Computed values

Calculations on a (110)-oriented surface of TaIrZn₂ in F-43m (slab thickness = 10.9 Å) with r²SCAN yield a WF of 4.70 eV. With HSEsol+SOC, we obtain for a (10-10)-oriented surface of ScZrIn in P6₃/mmc (slab thickness = 4.3 Å) a WF of 3.57 eV. Calculations on the (001) surface of TaRh in Pmma (9.6 Å film) with GGA-PBEsol yield a WF of 4.68 eV. Calculations on the (110) surface of Zr2Ni2GeSb in I-42d (8.4 Å film) with GGA-PBEsol yield a WF of 4.19 eV. Calculations on a (11-20) surface slab of Ge₄C (approximately 7 Å thick, {110} in cubic notation, with silicon replacing the outermost germanium) with DFT-LDA yield a WF of 4.76 eV. Calculations on the (110) surface of Ti2WNi in P4/mmm (4.4 Å film) with DFT-LDA yield a WF of 4.15 eV. Calculations on a (110)-oriented surface of Nb₁₀C₇ in C2/m (slab thickness = 9.7 Å) with r²SCAN yield a WF of 3.84 eV. Calculations on a (101)-oriented surface of PrFe₂Si₂ in I4/mmm (slab thickness = 7.3 Å) with MS0 (remark: doubtful) yield a WF of 4.54 eV.